## vanadium impurity at the CSL Σ5 (210)[001] symmetric tilt boundary in fcc copper, substituting for Cu 1.1 Å from the boundary plane, one solute atom per 0.86 nm²
DFT-r2SCAN results
remark: this method missed its lab check
E_seg relative to a substitutional site in bulk Cu (negative if bound): 0.16 eV

## GaAl7N8 (space group Cm), palladium interstitial, an ordered alloy
DD-RSH-CAM results
distance between Pd and its nearest neighbor N in the +4 charge state: 2.05 Å
distance between Pd and its nearest neighbor N in the +3 charge state: 2.11 Å
distance between Pd and its nearest neighbor N in the +2 charge state: 2.09 Å
distance between Pd and its nearest neighbor N in the +1 charge state: 2.03 Å
distance between Pd and its nearest neighbor N in the 0 charge state: 2.03 Å
distance between Pd and its nearest neighbor N in the -2 charge state: 2.00 Å